Formula & Symmetry & System & Functional & Remark & Result \\
\hline
TiMo3STe7 & Pm & - & r2SCAN meta-GGA & - & density of states within about 0.4 eV of the Fermi level 0.449 states/eV per atom \\
Fr$_2$SiCl$_6$ & Fm-3m & neutral Fr vacancy defect (Vac$_{\mathrm{Fr}}$), calculated in a cell of 36 atoms & HSE06 hybrid DFT & - & calculated widest gap near the Fermi level 4.680 eV; calculated gap between filled and empty levels 0.000 eV; net spin moment of the cell 1 μB; largest spin moment on one atom 0.041 μB \\
AuNi$_3$Sb$_8$ & R-3 & neutral Sb-on-Ni antisite defect (Sb$_{\mathrm{Ni}}$), 48-site supercell, all Δμ = 0 relative to the elemental phases & AM05 & doubtful: it includes the strain energy of another functional's geometry & formation energy 1.2 eV \\
corundum-type titanium(III) oxide & R-3c & Nb-on-Ti substitution (Nb$_{\mathrm{Ti}}$), substituted fraction x = 1/16 & DFT (PBEsol) & - & density of states within about 0.4 eV of the Fermi level 0.578 states/eV per atom \\
Zn$_3$Pd$_4$Mn & Pmmm & - & r2SCAN meta-GGA & - & volume 14 Å³/atom \\
CoRhV$_6$ & Pm-3 & neutral Co vacancy defect (Va$_{\mathrm{Co}}$), calculated in a cell of 32 atoms & r2SCAN meta-GGA & - & mean outward shift of the defect site's first shell of neighbours 0.032 Å; largest shift of a host atom 0.035 Å \\
Al$_2$Mn & Fddd & (010)-oriented surface, 9.8 Å slab & r2SCAN meta-GGA & - & magnetic moment 0.9 μB/atom \\
AlBAs$_2$ & P-4m2 & Si-on-B substitution (Si$_{\mathrm{B}}$), substituted fraction x = 1/8 & r2SCAN meta-GGA & - & lattice constant a 3.721 Å; lattice constant c 10.68 Å; mean distance from the doped site to its 4 nearest neighbours 2.376 Å; change in volume per atom 2.474 % \\
AgCsSiAs$_2$ & C2/m & neutral Ag vacancy defect (Vac$_{\mathrm{Ag}}$), 30-site supercell, all Δμ = 0 relative to the elemental phases & DFT-LDA & doubtful: it includes the strain energy of another functional's geometry & formation energy 0.9 eV \\
Sn$_3$S$_3$Se$_2$Te & P1 & - & HSE06+D3(BJ) & - & calculated widest gap near the Fermi level 0.548 eV; calculated gap between filled and empty levels 0.548 eV \\
TaNb2VN4 & P-6m2 & neutral V vacancy, 32-atom cell & HSE12s & - & net spin moment of the cell 1.982 μB; largest spin moment on one atom 0.793 μB \\
CuLi$_3$Cl$_4$ & R3m & neutral Li vacancy defect (Vac$_{\mathrm{Li}}$) (site 3 of 3), calculated in a cell of 32 atoms & r2SCAN meta-GGA & - & mean outward shift of the defect site's first shell of neighbours 0.031 Å; largest shift of a host atom 0.119 Å \\
Pt$_3$RuZr$_2$Si$_4$ & P-4m2 & - & HSE03 & - & density of states within about 0.4 eV of the Fermi level 0.278 states/eV per atom \\
Sn$_3$Ca$_4$GeN$_8$ & R-3m & Bi-on-Sn substitution (Bi$_{\mathrm{Sn}}$), substituted fraction x = 1/6 & HSE06 hybrid DFT & - & calculated widest gap near the Fermi level 1.164 eV; calculated gap between filled and empty levels 0.000 eV \\
TiSiC2 & P3m1 & - & r2SCANh & - & calculated widest gap near the Fermi level 1.708 eV; calculated gap between filled and empty levels 1.708 eV \\
Zn$_3$AlAu$_2$Sc$_3$ & Cm & - & r2SCAN meta-GGA & - & density of states within about 0.4 eV of the Fermi level 0.523 states/eV per atom \\